{"formula": "monoclinic BeHgS₂", "sg": "Cm, #8", "case": "+1.5% biaxial strain parallel to (001)", "xc": "HLE17", "theoretical energy gap [eV]": 1.85}
{"formula": "triclinic NaLa₂TaS₄O₂", "sg": "P1, #1", "xc": "DFT-HSE06", "theoretical energy gap [eV]": 2.46}
{"formula": "YRuIr", "sg": "Imma", "case": "-3% biaxial strain in the (001) plane", "xc": "DFT-HSE06", "theoretical energy gap [eV]": 0.00}
{"formula": "tetragonal TiCrRu₂Ir₄", "sg": "P4/mmm, #123", "xc": "DFT-r2SCAN", "theoretical energy gap [eV]": 0.00}
{"formula": "monoclinic MgCd₂SeTe₂", "sg": "Cm, #8", "case": "at a pressure of 4 GPa", "xc": "DD-r2SCANH", "theoretical energy gap [eV]": 2.51}
{"formula": "Mg2RuGa", "sg": "Imm2", "xc": "DFT-HSE06", "theoretical energy gap [eV]": 0.00}
{"formula": "cubic ScIr₃", "sg": "Pm3̄m, #221", "case": "constrained to the VIr₃ lattice", "xc": "r2SCAN+rVV10", "theoretical energy gap [eV]": 0.00}
{"formula": "cubic TiPtSi", "sg": "F4̄3m, #216", "case": "+1% biaxial strain parallel to (110)", "xc": "DFT-r2SCAN", "theoretical energy gap [eV]": 1.00}
{"formula": "rhombohedral Ti₂SSeTe₂", "sg": "R3m, #160", "case": "constrained to the Mo₂SSeTe₂ lattice", "xc": "rVV10", "theoretical energy gap [eV]": 0.00}
{"formula": "hexagonal BaAgSb", "sg": "P6₃/mmc, #194", "xc": "DFT-HSE06", "remark": "doubtful: differences from other cells or methods may come from unequal k-meshes, smearings or other settings", "theoretical energy gap [eV]": 0.60}
{"formula": "Nb3IrNi2", "sg": "P4/mmm", "xc": "vdW-DF2", "theoretical energy gap [eV]": 0.00}
{"formula": "zincblende boron phosphide", "xc": "DFT-HSE06", "theoretical energy gap [eV]": 2.10, "expt.": "band gap 2.0 eV (298 K)"}
{"formula": "trigonal BeCd₂Te₃", "sg": "P3m1, #156", "xc": "HISS+SOC", "theoretical energy gap [eV]": 1.96}
{"formula": "Rb2K2Na4Se3S", "sg": "I4mm", "xc": "DFT-PBEsol", "theoretical energy gap [eV]": 2.03}
{"formula": "ScAl5N6", "sg": "P-4m2", "case": "-0.8% biaxial strain in the (110) plane", "xc": "evGW@r2SCAN", "remark": "doubtful: the result may have an error that comes from the set-up or the analysis", "theoretical energy gap [eV]": 4.48}
{"formula": "hexagonal Zr₄InC₂S", "sg": "P6̄m2, #187", "xc": "DFT-r2SCAN", "theoretical energy gap [eV]": 0.00}
{"formula": "orthorhombic VIrO₄", "sg": "Cmmm, #65", "case": "constrained to the RuIrO₄ lattice", "xc": "DFT-PBEsol", "theoretical energy gap [eV]": 0.00}
{"formula": "monoclinic BaSr₃Ca₄Sn₄", "sg": "Pm, #6", "xc": "DFT-HSE06", "theoretical energy gap [eV]": 0.66}
{"formula": "trigonal TiMo₂S₅Se", "sg": "P3m1, #156", "xc": "DFT-r2SCAN", "theoretical energy gap [eV]": 0.00}
{"formula": "monoclinic In₃GaTeS₃", "sg": "Pm, #6", "case": "+0.5% biaxial strain parallel to (001)", "xc": "revM06", "theoretical energy gap [eV]": 3.15}
{"formula": "Ba2SrMn2O8", "sg": "R-3m", "case": "-0.75% biaxial strain in the (0001) plane", "xc": "HSE12", "theoretical energy gap [eV]": 4.04}
{"formula": "monoclinic MgCdVO₄", "sg": "Cm, #8", "xc": "revPBE0", "theoretical energy gap [eV]": 3.97}
{"formula": "tetragonal YLuHgO₂", "sg": "I4mm, #107", "xc": "DFT-HSE06", "theoretical energy gap [eV]": 0.00}
{"formula": "Cu2HgSnSe2Te2", "sg": "Fmm2", "case": "-1% uniaxial strain along [010]", "xc": "DFT-HSE06", "remark": "doubtful", "theoretical energy gap [eV]": 0.23}
{"formula": "monoclinic VWSb₄", "sg": "Cm, #8", "xc": "r2SCAN+SOC", "theoretical energy gap [eV]": 0.00}
{"formula": "tetragonal AgZn₂AlSe₄", "sg": "I4̄2m, #121", "xc": "GW (G₀W₀@r2SCAN)", "theoretical energy gap [eV]": 2.41}
{"formula": "orthorhombic Hf₂TiZr₆Ag₃", "sg": "Cmmm, #65", "case": "-1.5% biaxial strain parallel to (001)", "xc": "WC", "theoretical energy gap [eV]": 0.00}
{"formula": "Ta2AuMg", "sg": "P4/mmm", "xc": "DFT-PBEsol", "theoretical energy gap [eV]": 0.00}
{"formula": "tetragonal TaVPt₂", "sg": "P4/mmm, #123", "xc": "DFT-HSE06", "theoretical energy gap [eV]": 0.00}
{"formula": "WMo3Se8", "sg": "P-6m2", "case": "-0.75% uniaxial strain along [11-20]", "xc": "vdW-DF-cx", "theoretical energy gap [eV]": 0.92}
{"formula": "SnFBr", "sg": "C2/m", "case": "at 6 GPa", "xc": "r2SCAN+rVV10", "theoretical energy gap [eV]": 1.93}
{"formula": "cubic MgTi₃C", "sg": "Pm3̄m, #221", "xc": "HISS+SOC", "theoretical energy gap [eV]": 0.00}